Relaxed structures from a DFT study of these cases:
- a regular Ge-Ge bond with added N near the interface of GeO2 on Ge(001)
- a regular Ge-Ge bond near the interface of GeO2 on Ge(001)

They can include metastable forms and reference structures, such as a clean host or a free molecule. Learned potentials proposed many of the starting structures, and made any amorphous part.

A periodic cell (Ge124H6NO63, charge -1), relaxed in r2SCAN:
194
Lattice="11.3532 0 0 0 11.3532 0 0.4811 -0.3806 28.5721" pbc="T T T"
O 5.007 4.828 0.098
H 4.369 9.286 0.062
O 5.791 0.581 0.572
O 3.155 2.818 0.822
O 8.578 8.231 0.776
H 11.158 5.421 1.025
Ge 7.218 1.373 1.301
Ge 2.044 7.443 1.275
Ge 9.763 9.477 1.297
Ge 1.972 1.648 1.477
Ge 4.28 4.023 1.503
Ge 10.188 4.356 1.53
Ge 3.874 9.173 1.485
Ge 7.455 7.115 1.655
Ge 0.201 8.396 2.636
Ge 8.607 11.19 2.639
Ge 2.947 5.632 2.736
Ge 3.066 11.175 2.717
Ge 0.178 2.751 2.769
Ge 5.92 2.788 2.819
Ge 5.741 8.355 2.858
Ge 8.746 5.595 3.018
Ge 10.07 1.256 4.088
Ge 1.526 9.866 4.14
Ge 4.505 1.252 4.157
Ge 1.559 4.198 4.193
Ge 7.197 9.859 4.167
Ge 7.263 4.165 4.306
Ge 4.401 6.9 4.269
Ge 10.228 7.044 4.251
Ge 3.029 2.716 5.526
Ge 8.707 2.683 5.595
Ge 2.965 8.412 5.573
Ge 8.691 8.452 5.557
Ge 0.117 11.242 5.577
Ge 5.817 5.536 5.703
Ge 0.206 5.582 5.678
Ge 5.864 11.251 5.658
Ge 1.584 1.307 6.952
Ge 10.108 4.128 7.018
Ge 7.283 7.017 6.992
Ge 4.408 9.811 7.007
Ge 10.074 9.84 7.037
Ge 7.29 1.305 7.06
Ge 4.403 4.089 7.059
Ge 1.614 6.995 7.068
Ge 3 -0.101 8.398
Ge 0.183 2.697 8.405
Ge 8.675 5.573 8.399
Ge 0.161 8.412 8.437
Ge 5.852 8.405 8.42
Ge 5.847 2.703 8.467
Ge 3.012 5.544 8.472
Ge 8.675 11.238 8.488
Ge 7.27 4.168 9.832
Ge 10.077 6.988 9.834
Ge 1.613 9.822 9.831
Ge 4.408 1.286 9.869
Ge 10.131 1.298 9.865
Ge 1.58 4.088 9.851
Ge 4.465 6.97 9.852
Ge 7.222 9.826 9.889
Ge 8.701 2.761 11.225
Ge 11.489 5.522 11.193
Ge 3.067 8.424 11.246
Ge 0.211 -0.136 11.259
Ge 5.787 -0.126 11.323
Ge 3.005 2.692 11.308
Ge 5.85 5.541 11.284
Ge 8.66 8.403 11.275
Ge 1.641 6.903 12.513
Ge 7.264 1.354 12.614
Ge 1.606 1.237 12.737
Ge 4.438 4.119 12.721
Ge 10.099 4.159 12.68
Ge 7.223 6.992 12.699
Ge 10.139 9.805 12.66
Ge 4.369 9.836 12.823
Ge 11.544 8.195 13.914
Ge 8.749 0.002 13.974
Ge 11.528 2.704 14.04
Ge 5.835 2.661 14.136
Ge 2.994 5.588 14.06
Ge 8.624 5.557 14.082
Ge 5.857 8.416 14.187
Ge 2.839 11.129 14.353
Ge 1.643 4.082 15.433
Ge 10.167 6.872 15.435
Ge 7.463 9.88 15.386
Ge 10.163 1.313 15.504
Ge 7.203 4.179 15.53
Ge 4.477 1.184 15.631
Ge 4.262 7.064 15.587
Ge 1.291 9.434 15.693
Ge 9.467 8.948 16.496
N 11.082 9.87 16.616
Ge 8.937 2.981 16.728
Ge 11.375 5.258 16.8
Ge 5.599 5.481 16.836
Ge 3.348 3.008 16.876
Ge 6.052 11.124 16.899
Ge 0.309 0.264 17.226
O 10.086 4.171 17.35
Ge 2.901 8.374 17.281
O 4.493 4.241 17.484
H 6.844 0.662 17.852
H 0.648 5.743 18.085
O 6.345 6.45 18.142
O 8.692 8.927 18.106
O 8.386 2.252 18.26
O 2.554 2.498 18.379
Ge 4.671 9.736 18.351
O 10.63 0.442 18.75
O 2.179 7.395 18.657
O 3.932 11.095 19.231
O 10.715 7.368 19.425
O 6.751 3.968 19.571
Ge 9.278 8.371 19.645
O 5.494 8.761 19.607
O 1.03 9.717 19.552
Ge 6.346 7.238 19.704
Ge 8.248 3.051 19.788
Ge 0.976 7.989 19.795
Ge 2.648 3.022 20.033
Ge 11.061 10.771 20.07
O 9.64 4.015 20.189
O 3.852 4.257 20.286
O 7.966 7.471 20.341
O 1.133 3.792 20.398
O 9.755 9.735 20.647
Ge 5.518 4.456 20.723
Ge 3.963 0.254 20.885
O 5.667 6.183 20.95
O 2.93 1.643 21.065
O 8.027 1.929 21.116
O 0.446 0.357 21.318
O 5.603 0.674 21.338
Ge 10.994 3.902 21.278
O 1.269 7.641 21.495
O 3.47 10.267 21.884
Ge 6.567 1.921 22.08
O 10.924 5.41 22.117
O 5.855 3.526 22.171
O 10.78 2.714 22.526
O 5.673 8.469 22.575
Ge 11.282 1.071 22.798
Ge 0.428 6.761 22.762
Ge 4.391 9.539 23.166
O 9.937 0.167 23.385
O 10.437 7.581 23.588
O 6.967 1.539 23.724
O 3.413 2.814 23.671
O 7.692 6.461 23.681
Ge 6.099 7.213 23.747
O 1.246 0.992 23.944
O 4.657 6.171 23.924
O 1.687 6.29 23.893
H 3.922 3.569 23.991
O 3.209 8.657 24.103
O 4.98 10.855 24.162
Ge 3.177 6.965 24.534
Ge 6.521 0.13 24.642
Ge 9.228 6.76 24.582
Ge 2.115 2.294 24.707
O 7.869 10.363 24.673
O 1.03 3.644 24.911
Ge 9.453 -0.256 25.006
O 10.017 5.282 25.109
O 5.995 8.237 25.18
O 10.471 9.793 25.545
H 9.388 0.905 25.973
Ge 11.23 4.37 25.985
O 8.722 7.662 26.012
O 2.818 1.633 26.168
O 6.369 0.717 26.289
O 3.098 6.708 26.267
O 1.682 10.27 26.448
Ge 7.078 8.033 26.519
O 10.389 3.041 26.779
O 0.492 7.777 26.885
Ge 11.532 9.487 26.872
Ge 2.65 0.191 27.121
O 0.824 5.164 27.236
O 6.394 6.624 27.289
Ge 1.752 6.662 27.42
O 6.9 9.479 27.491
O 4.18 10.773 27.484
Ge 5.921 10.957 27.549
O 8.122 4.365 27.648
Ge 9.364 3.241 28.204
Ge 6.948 5.42 28.439
O 10.795 9.935 28.401
O 8.61 1.664 28.501
O 1.762 0.611 28.568

A periodic cell (Ge124H6NO63, charge -1), relaxed in r2SCAN:
194
Lattice="11.3532 0 0 0 11.3532 0 0.4811 -0.3806 28.5721" pbc="T T T"
O 4.949 4.828 0.117
H 4.24 9.387 0.074
O 5.754 0.559 0.463
O 3.104 2.793 0.849
O 8.555 8.194 0.781
H 11.111 5.397 1.051
Ge 7.153 1.327 1.258
Ge 1.981 7.445 1.27
Ge 9.735 9.435 1.334
Ge 1.937 1.598 1.481
Ge 4.225 4.008 1.517
Ge 10.128 4.336 1.546
Ge 3.8 9.175 1.505
Ge 7.399 7.085 1.625
Ge 8.52 11.142 2.638
Ge 2.864 5.607 2.734
Ge 0.134 8.344 2.686
Ge 0.105 2.694 2.755
Ge 5.851 2.729 2.813
Ge 5.67 8.312 2.844
Ge 2.984 11.139 2.778
Ge 8.659 5.557 3.024
Ge 9.985 1.205 4.094
Ge 4.431 1.214 4.188
Ge 1.476 4.147 4.191
Ge 1.442 9.821 4.191
Ge 7.113 9.805 4.175
Ge 7.182 4.109 4.314
Ge 4.32 6.863 4.274
Ge 10.137 6.987 4.284
Ge 2.933 2.666 5.549
Ge 8.616 2.621 5.615
Ge 2.876 8.353 5.606
Ge 8.584 8.388 5.584
Ge 11.362 11.188 5.617
Ge 0.107 5.506 5.698
Ge 5.719 5.475 5.715
Ge 5.773 11.185 5.679
Ge 1.473 1.265 6.991
Ge 7.171 6.951 7.034
Ge 4.307 9.755 7.042
Ge 7.191 1.236 7.084
Ge 4.299 4.032 7.086
Ge 10.005 4.062 7.054
Ge 1.508 6.926 7.093
Ge 9.959 9.767 7.07
Ge 8.558 5.489 8.442
Ge 2.871 11.181 8.429
Ge 5.733 2.625 8.491
Ge 11.421 2.647 8.471
Ge 2.893 5.472 8.507
Ge 5.724 8.333 8.471
Ge 11.381 8.318 8.471
Ge 8.559 11.159 8.524
Ge 4.28 1.214 9.897
Ge 9.997 1.226 9.904
Ge 1.463 4.048 9.932
Ge 7.14 4.081 9.877
Ge 4.319 6.898 9.904
Ge 9.963 6.876 9.9
Ge 1.461 9.747 9.851
Ge 7.11 9.74 9.938
Ge 8.554 2.658 11.284
Ge 11.369 5.448 11.338
Ge 5.706 5.454 11.321
Ge 2.854 8.318 11.28
Ge 8.529 8.281 11.326
Ge 5.64 11.138 11.348
Ge 11.417 11.138 11.295
Ge 2.887 2.624 11.358
Ge 7.063 1.287 12.671
Ge 1.445 6.898 12.712
Ge 9.999 9.705 12.69
Ge 1.479 1.149 12.762
Ge 9.966 4.003 12.774
Ge 4.288 4.07 12.791
Ge 7.101 6.849 12.756
Ge 4.2 9.708 12.785
Ge 8.515 -0.18 13.945
Ge 5.612 8.25 14.142
Ge 11.42 2.543 14.167
Ge 5.682 2.638 14.225
Ge 8.525 5.423 14.165
Ge 2.84 5.51 14.178
Ge 11.393 8.282 14.162
Ge 2.776 11.07 14.306
Ge 7.11 9.756 15.303
Ge 9.904 1.084 15.478
Ge 9.97 6.84 15.53
Ge 4.274 1.145 15.638
Ge 1.451 4.027 15.564
Ge 7.111 4.072 15.661
Ge 4.173 6.949 15.7
Ge 1.312 9.626 15.804
Ge 8.518 8.401 16.702
Ge 8.797 2.746 16.843
Ge 5.87 11.118 16.837
Ge 11.162 5.214 16.909
Ge 3.125 2.885 16.969
Ge 5.506 5.368 16.998
Ge 10.794 10.752 17.028
O 4.523 3.909 17.263
O 9.884 4.058 17.281
Ge 2.867 8.374 17.318
H 6.798 0.663 17.657
O 7.401 7.483 17.725
N 9.509 9.582 17.753
H 0.336 5.641 18.26
O 11.428 0.372 18.38
O 8.633 1.957 18.429
Ge 4.6 9.782 18.399
O 2.473 2.597 18.586
O 2.099 7.305 18.58
O 5.679 5.965 18.66
O 4.025 -0.129 19.28
O 7.216 4.023 19.399
Ge 6.666 7.447 19.428
O 10.746 7.632 19.517
O 5.421 8.712 19.515
Ge 9.528 8.938 19.49
O 1.453 9.682 19.66
Ge 8.569 3.004 19.843
Ge 1.076 7.976 19.852
Ge 11.639 10.964 19.938
O 10.13 3.772 20.072
O 4.152 4.467 20.082
Ge 2.945 3.233 20.159
O 8.071 8.331 20.16
Ge 5.883 4.779 20.343
O 10.153 10.233 20.505
O 1.541 4.024 20.838
Ge 4.222 0.399 20.929
O 6.432 6.375 20.902
O 0.89 0.754 21.071
O 3.381 1.897 21.192
O 5.89 0.764 21.317
O 8.265 2.093 21.298
Ge 11.254 3.881 21.399
O 1.371 7.553 21.524
O 6.027 3.773 21.85
O 3.64 10.432 21.912
Ge 6.669 2.178 22.035
O 10.93 5.387 22.205
O 5.724 8.516 22.501
O 10.973 2.652 22.61
Ge 0.394 1.094 22.714
Ge 0.487 6.736 22.805
Ge 4.525 9.621 23.173
O 10.686 -0.149 23.29
O 7.784 6.453 23.626
Ge 6.198 7.226 23.607
O 10.527 7.592 23.648
O 6.857 1.864 23.745
O 1.782 1.142 23.764
O 3.712 3.152 23.913
O 4.724 6.228 23.885
O 1.769 6.327 23.936
O 3.31 8.744 24.09
H 4.031 4.024 24.175
O 8.092 10.675 24.239
O 5.16 10.907 24.175
Ge 6.679 0.318 24.52
Ge 3.268 7.049 24.517
Ge 9.282 6.736 24.572
Ge 9.695 -0.121 24.74
Ge 2.358 2.465 24.745
O 1.061 3.619 24.934
O 10.051 5.245 25.097
O 6.145 8.259 25.057
H 9.682 1.236 25.413
O 10.219 9.942 25.799
Ge 11.27 4.373 25.997
O 8.762 7.581 26.032
O 6.619 0.672 26.244
O 2.893 1.741 26.25
O 3.161 6.791 26.262
O 1.57 10.46 26.309
Ge 7.103 7.971 26.465
O 10.429 3.062 26.826
O 0.555 7.88 26.763
Ge 11.516 9.576 26.878
Ge 2.697 0.213 27.05
O 0.846 5.238 27.216
O 6.365 6.57 27.21
O 4.232 10.735 27.246
Ge 1.768 6.745 27.36
Ge 5.973 10.917 27.416
O 6.887 9.402 27.455
O 8.058 4.295 27.64
Ge 9.339 3.223 28.206
Ge 6.9 5.392 28.395
O 8.635 1.627 28.529
O 10.946 9.875 28.516
O 1.857 0.483 28.562

A periodic cell (Ge124H6NO63, net moment 1 μB), relaxed in r2SCAN:
194
Lattice="11.3532 0 0 0 11.3532 0 0.4811 -0.3806 28.5721" pbc="T T T"
O 4.942 4.829 0.113
H 4.232 9.383 0.067
O 5.744 0.563 0.468
O 3.099 2.793 0.848
O 8.552 8.191 0.777
H 11.109 5.396 1.049
Ge 7.147 1.326 1.254
Ge 1.973 7.442 1.265
Ge 9.731 9.434 1.322
Ge 1.933 1.595 1.471
Ge 4.221 4.008 1.51
Ge 10.123 4.335 1.536
Ge 3.795 9.171 1.498
Ge 7.395 7.08 1.614
Ge 8.516 11.14 2.631
Ge 0.099 2.693 2.746
Ge 2.858 5.608 2.73
Ge 0.13 8.343 2.68
Ge 5.847 2.729 2.809
Ge 5.667 8.31 2.835
Ge 2.981 11.137 2.77
Ge 8.657 5.555 3.017
Ge 9.982 1.204 4.083
Ge 4.428 1.212 4.178
Ge 1.471 4.145 4.18
Ge 1.437 9.821 4.181
Ge 7.109 9.803 4.164
Ge 7.179 4.109 4.306
Ge 4.318 6.863 4.264
Ge 10.133 6.985 4.273
Ge 2.928 2.665 5.541
Ge 8.613 2.62 5.608
Ge 2.872 8.352 5.598
Ge 8.579 8.386 5.578
Ge 11.359 11.188 5.609
Ge 0.104 5.506 5.691
Ge 5.716 5.476 5.708
Ge 5.77 11.184 5.672
Ge 1.47 1.264 6.981
Ge 10.004 4.061 7.042
Ge 7.169 6.948 7.025
Ge 4.305 9.754 7.031
Ge 7.188 1.235 7.073
Ge 4.296 4.033 7.073
Ge 1.505 6.926 7.082
Ge 9.956 9.768 7.058
Ge 8.556 5.486 8.438
Ge 2.868 11.18 8.424
Ge 5.729 2.626 8.483
Ge 11.42 2.647 8.465
Ge 2.891 5.472 8.5
Ge 5.721 8.332 8.464
Ge 11.378 8.319 8.465
Ge 8.556 11.159 8.517
Ge 1.458 9.747 9.843
Ge 4.276 1.217 9.885
Ge 9.995 1.226 9.893
Ge 1.462 4.047 9.921
Ge 7.136 4.079 9.868
Ge 4.317 6.898 9.893
Ge 9.962 6.877 9.889
Ge 7.108 9.739 9.926
Ge 8.552 2.656 11.283
Ge 5.704 5.455 11.319
Ge 11.37 5.451 11.335
Ge 2.854 8.318 11.28
Ge 8.526 8.28 11.322
Ge 5.641 11.141 11.341
Ge 11.414 11.139 11.294
Ge 2.883 2.624 11.358
Ge 7.062 1.283 12.665
Ge 1.451 6.893 12.706
Ge 7.097 6.852 12.749
Ge 10 9.7 12.68
Ge 1.476 1.149 12.756
Ge 9.964 4.006 12.762
Ge 4.287 4.069 12.782
Ge 4.2 9.718 12.773
Ge 8.516 11.165 13.956
Ge 5.61 8.257 14.144
Ge 11.415 2.549 14.171
Ge 5.684 2.637 14.227
Ge 8.522 5.425 14.169
Ge 2.841 5.507 14.191
Ge 11.396 8.282 14.164
Ge 2.776 11.075 14.31
Ge 7.1 9.761 15.311
Ge 9.904 1.088 15.473
Ge 9.973 6.842 15.52
Ge 4.276 1.149 15.634
Ge 1.441 4.03 15.566
Ge 7.109 4.071 15.654
Ge 4.167 6.965 15.693
Ge 1.319 9.626 15.793
Ge 8.52 8.401 16.715
Ge 8.795 2.743 16.862
Ge 11.158 5.223 16.93
Ge 5.863 11.121 16.853
Ge 3.116 2.884 16.982
Ge 5.507 5.382 17.005
Ge 10.793 10.755 17.039
O 4.493 3.943 17.224
O 9.884 4.058 17.268
Ge 2.863 8.38 17.343
H 6.795 0.666 17.668
O 7.422 7.462 17.731
N 9.522 9.575 17.753
H 0.322 5.642 18.286
O 11.438 0.372 18.38
O 8.638 1.957 18.442
Ge 4.596 9.789 18.422
O 2.489 2.584 18.599
O 2.085 7.303 18.581
O 5.673 5.972 18.659
O 4.027 -0.12 19.293
O 7.217 4.018 19.399
Ge 6.671 7.443 19.435
O 10.742 7.636 19.522
O 5.422 8.705 19.515
Ge 9.529 8.944 19.506
O 1.452 9.679 19.65
Ge 8.573 3.006 19.862
Ge 1.071 7.977 19.867
Ge 11.649 10.969 19.945
O 10.135 3.774 20.072
O 4.17 4.453 20.068
Ge 2.952 3.232 20.175
O 8.061 8.355 20.16
Ge 5.894 4.77 20.359
O 10.155 10.246 20.503
O 1.544 4.037 20.822
Ge 4.224 0.402 20.949
O 6.45 6.368 20.897
O 0.903 0.758 21.072
O 3.381 1.899 21.211
O 5.894 0.772 21.317
O 8.271 2.095 21.313
Ge 11.261 3.888 21.401
O 1.37 7.562 21.535
O 6.036 3.775 21.863
O 3.645 10.422 21.91
Ge 6.673 2.177 22.051
O 10.935 5.395 22.199
O 5.726 8.508 22.513
O 10.983 2.655 22.605
Ge 0.402 1.096 22.718
Ge 0.49 6.737 22.82
Ge 4.526 9.616 23.181
O 10.691 -0.147 23.283
O 7.789 6.46 23.643
Ge 6.205 7.237 23.638
O 10.532 7.593 23.661
O 1.793 1.142 23.762
O 6.855 1.864 23.759
O 3.708 3.162 23.908
O 4.738 6.232 23.914
O 1.778 6.322 23.94
O 3.312 8.742 24.099
H 4.063 4.005 24.219
O 8.095 10.675 24.229
O 5.158 10.914 24.168
Ge 6.681 0.311 24.525
Ge 3.272 7.047 24.529
Ge 9.288 6.738 24.588
Ge 9.697 -0.121 24.733
Ge 2.365 2.462 24.749
O 1.062 3.61 24.938
O 10.059 5.242 25.098
O 6.162 8.285 25.074
H 9.685 1.236 25.408
O 10.219 9.94 25.791
Ge 11.272 4.367 25.998
O 8.772 7.578 26.053
O 6.625 0.658 26.249
O 2.904 1.735 26.25
O 3.159 6.792 26.273
O 1.571 10.454 26.304
Ge 7.115 7.977 26.483
O 10.428 3.056 26.825
O 0.546 7.876 26.767
Ge 11.513 9.575 26.87
Ge 2.7 0.204 27.044
O 0.845 5.231 27.221
O 6.363 6.571 27.207
O 4.234 10.723 27.246
Ge 1.759 6.741 27.359
Ge 5.972 10.91 27.422
O 6.893 9.399 27.484
O 8.051 4.288 27.634
Ge 9.333 3.218 28.198
Ge 6.895 5.388 28.385
O 8.633 1.622 28.529
O 10.942 9.877 28.51
O 1.858 0.474 28.556

A periodic cell (Ge124H6NO63, charge +1), relaxed in r2SCAN:
194
Lattice="11.3532 0 0 0 11.3532 0 0.4811 -0.3806 28.5721" pbc="T T T"
O 4.975 4.817 0.103
H 4.318 9.28 0.062
O 5.76 0.561 0.577
O 3.132 2.801 0.828
O 8.56 8.207 0.777
H 11.129 5.404 1.028
Ge 7.19 1.351 1.301
Ge 2.013 7.426 1.286
Ge 9.744 9.451 1.305
Ge 1.949 1.624 1.464
Ge 4.253 4.007 1.505
Ge 10.158 4.336 1.525
Ge 3.84 9.155 1.49
Ge 7.428 7.091 1.642
Ge 8.574 11.162 2.639
Ge 2.914 5.611 2.739
Ge 0.168 8.371 2.654
Ge 3.03 11.155 2.72
Ge 0.146 2.723 2.754
Ge 5.89 2.765 2.821
Ge 5.71 8.328 2.849
Ge 8.711 5.569 3.012
Ge 10.037 1.233 4.082
Ge 1.493 9.852 4.149
Ge 4.468 1.232 4.156
Ge 1.52 4.171 4.185
Ge 7.157 9.831 4.161
Ge 7.23 4.144 4.307
Ge 4.367 6.881 4.268
Ge 10.184 7.014 4.255
Ge 2.988 2.694 5.522
Ge 8.672 2.657 5.591
Ge 2.927 8.39 5.573
Ge 8.64 8.419 5.555
Ge 11.43 11.225 5.585
Ge 5.778 5.514 5.701
Ge 0.163 5.551 5.675
Ge 5.823 11.223 5.652
Ge 1.537 1.302 6.961
Ge 7.25 1.275 7.049
Ge 10.065 4.103 7.021
Ge 7.231 6.992 7.006
Ge 4.363 9.792 7.009
Ge 10.027 9.804 7.023
Ge 4.36 4.069 7.052
Ge 1.567 6.971 7.061
Ge 0.142 2.697 8.43
Ge 5.802 2.672 8.449
Ge 8.626 5.539 8.402
Ge 5.793 8.383 8.434
Ge 11.453 8.375 8.43
Ge 2.94 11.228 8.393
Ge 2.967 5.525 8.463
Ge 8.637 11.202 8.469
Ge 4.353 1.269 9.848
Ge 10.087 1.258 9.847
Ge 7.217 4.127 9.828
Ge 10.029 6.943 9.843
Ge 1.538 9.796 9.815
Ge 1.539 4.109 9.88
Ge 4.391 6.95 9.864
Ge 7.19 9.799 9.882
Ge 8.652 2.697 11.204
Ge 2.947 8.392 11.244
Ge 5.733 -0.149 11.283
Ge 2.966 2.687 11.3
Ge 5.787 5.506 11.268
Ge 11.448 5.534 11.261
Ge 8.61 8.355 11.275
Ge 11.51 11.191 11.263
Ge 7.167 1.341 12.598
Ge 1.577 1.218 12.715
Ge 4.37 4.125 12.731
Ge 10.069 4.061 12.656
Ge 7.174 6.928 12.684
Ge 1.52 6.973 12.651
Ge 4.309 9.8 12.734
Ge 10.079 9.769 12.657
Ge 8.612 -0.098 13.913
Ge 8.597 5.449 14.02
Ge 5.799 2.693 14.136
Ge 11.526 2.651 14.078
Ge 2.907 5.572 14.094
Ge 5.687 8.317 14.093
Ge 11.502 8.378 14.141
Ge 2.941 -0.154 14.267
Ge 7.175 9.832 15.273
Ge 9.971 1.282 15.389
Ge 10.171 6.681 15.389
Ge 1.617 4.048 15.508
Ge 4.48 1.238 15.641
Ge 7.193 4.156 15.551
Ge 4.19 7.028 15.615
Ge 1.477 9.777 15.744
Ge 8.886 8.472 16.292
Ge 8.854 2.89 16.8
Ge 5.612 5.504 16.846
Ge 3.353 3.019 16.942
Ge 11.337 5.168 16.899
Ge 5.978 11.123 16.907
Ge 11.027 11.06 16.88
N 10.205 9.405 17.233
O 10.042 4.063 17.349
Ge 2.882 8.407 17.294
O 4.532 4.242 17.497
H 6.921 0.601 17.773
O 6.404 6.541 18.097
O 8.86 9.289 18.085
H 0.484 5.717 18.211
O 8.446 2.125 18.351
O 2.567 2.506 18.439
Ge 4.612 9.772 18.391
O 11.12 0.463 18.479
O 2.099 7.389 18.597
O 3.947 -0.192 19.262
O 10.701 7.491 19.494
O 6.875 3.995 19.558
O 5.453 8.787 19.616
O 1.202 9.73 19.621
Ge 6.348 7.295 19.687
Ge 9.35 8.569 19.7
Ge 8.333 3.032 19.843
Ge 1.014 8.004 19.843
Ge 11.297 10.902 19.958
Ge 2.721 3.047 20.097
O 9.777 3.949 20.148
O 3.959 4.273 20.227
O 7.972 7.707 20.241
O 1.247 3.854 20.529
O 9.863 10.019 20.517
Ge 5.614 4.461 20.703
Ge 4.047 0.284 20.935
O 5.779 6.194 20.92
O 0.466 0.702 21.109
O 3.054 1.696 21.142
O 8.111 1.956 21.194
O 5.704 0.695 21.316
Ge 11.057 3.909 21.338
O 1.306 7.629 21.52
O 3.536 10.274 21.885
Ge 6.625 1.941 22.123
O 10.92 5.456 22.091
O 5.93 3.555 22.16
O 10.788 2.75 22.603
O 5.704 8.451 22.576
Ge 11.386 1.118 22.748
Ge 0.456 6.755 22.805
Ge 4.438 9.533 23.184
O 10.177 0.011 23.279
O 10.47 7.592 23.614
O 3.5 2.936 23.728
O 7.737 6.475 23.679
O 1.42 1.029 23.797
O 6.989 1.581 23.77
Ge 6.143 7.22 23.775
O 1.734 6.272 23.898
O 4.703 6.178 23.958
H 4.014 3.644 24.135
O 3.244 8.656 24.108
O 5.04 10.872 24.133
Ge 6.582 0.127 24.646
Ge 9.261 6.753 24.61
Ge 3.215 6.965 24.558
O 7.951 10.396 24.555
Ge 2.193 2.316 24.696
Ge 9.545 -0.254 24.898
O 1.021 3.587 24.917
O 10.068 5.269 25.082
O 6.061 8.275 25.183
O 10.423 9.777 25.599
H 9.505 1.002 25.742
Ge 11.243 4.34 25.995
O 2.861 1.609 26.147
O 8.746 7.616 26.055
O 6.446 0.662 26.305
O 3.114 6.709 26.288
O 1.658 10.287 26.404
Ge 7.103 8.008 26.549
O 10.377 3.027 26.785
O 0.504 7.768 26.868
Ge 11.536 9.479 26.883
Ge 2.667 0.166 27.095
O 0.842 5.142 27.235
O 6.376 6.593 27.265
Ge 1.751 6.651 27.422
O 4.196 10.726 27.424
O 6.921 9.445 27.53
O 8.09 4.331 27.641
Ge 5.933 10.917 27.551
Ge 9.337 3.216 28.2
Ge 6.922 5.393 28.426
O 10.834 9.905 28.434
O 1.78 0.577 28.544
O 8.596 1.636 28.51
